Calculated properties

Q: What does r2SCAN give for Mn2Rh4GaAl (space group P4/mmm)?
A: The states at the Fermi level is 0.47 per eV per atom.

Q: What does r2SCAN+rVV10 give for ordered Zr₀.₅Ti₀.₅Bi₂ (space group I422, tetragonal)?
A: The states at the Fermi level is 0.32 per eV per atom.

Q: What does r2SCAN give for Ba₂CrN₃ (space group Cmcm, orthorhombic)?
A: The states at the Fermi level is 0.31 per eV per atom.

Task: estimate the r2SCAN result for CuAuSb (space group F-43m, cubic).
Answer: states at the Fermi level 0.36 per eV per atom